Computed values

CH3C(C)CCH2 on Ru(0001) was studied in rev-vdW-DF2, where its nearest-neighbour C_ads–Ru_surf distance equals 1.99 Å and its max. C-C bond length (adsorbate) equals 1.50 Å.